DFT results

| compound | space group | system | functional | remark | result |
|---|---|---|---|---|---|
| MgIn2SnAs4 | I-42m, no. 121 | Zn-for-In substitution (ZnIn) | r²SCAN+rVV10 with HSE06 band edges | - | trap level E_t − E_v (−/0) 0.03 eV; trap depth E_c − E_t (−/0) 0.89 eV |
| Cu2BeSiTe4 | I-42m, no. 121 | Al-for-Si substitution (AlSi) | r²SCAN+rVV10 with HSE06 band edges | - | trap level E_t − E_v (−/0) 0.04 eV; trap depth E_c − E_t (−/0) 0.78 eV |
| monoclinic HfO2 | P21/c | Ta on Hf's site | DFT-HSE06 | - | trap level E_t − E_v (0/+) 4.55 eV; trap depth E_c − E_t (0/+) 1.13 eV; trap level E_t − E_v (−/0) 5.18 eV; trap depth E_c − E_t (−/0) 0.51 eV |
| Tb3CuSiSe7 | P63, no. 173 | F-for-Se substitution (FSe), multiplicity 6, Wyckoff letter c, fractional position 0.1, 0.58, 0.74 | r²SCAN with HSE06 band edges | 4f levels left out | trap level E_t − E_v (−/+) 1.74 eV; trap depth E_c − E_t (−/+) 0.61 eV |
| Na8GeAs4 | Fd-3m, no. 227 | Ge self-interstitial (Ge(i)) | DFT-HSE06 | - | trap level E_t − E_v (+/2+) 0.62 eV; trap depth E_c − E_t (+/2+) 0.08 eV; trap level E_t − E_v (0/+) 0.68 eV; trap depth E_c − E_t (0/+) 0.02 eV |
| YIn3S6 | P21/m, no. 11 | In antisite on the S site (InS), on the 2e position, fractional coordinates 0.1, 0.25, 0.45 | DFT-HSE06 | further charges may be stable; From another starting structure this defect rearranged the whole cell, so a lower form exists, its energies are upper limits, and its levels may be wrong | trap level E_t − E_v (+/3+) 1.48 eV; trap depth E_c − E_t (+/3+) 0.49 eV; trap level E_t − E_v (0/+) 1.60 eV; trap depth E_c − E_t (0/+) 0.37 eV; trap level E_t − E_v (−/0) 1.67 eV; trap depth E_c − E_t (−/0) 0.31 eV |
| ordered Ge0.25Si0.75 | P-4m2, no. 115 | H interstitial (H(i)) | r²SCAN with HSE06 band edges | - | trap level E_t − E_v (−/+) 0.58 eV; trap depth E_c − E_t (−/+) 0.35 eV |
| La3CuSnSe7 | P63, no. 173 | F-for-Se substitution (FSe), multiplicity 6, Wyckoff letter c, fractional position 0.1, 0.25, 0.47 | DFT-HSE06 | further charges may be stable | trap level E_t − E_v (−/+) 1.89 eV; trap depth E_c − E_t (−/+) 0.29 eV |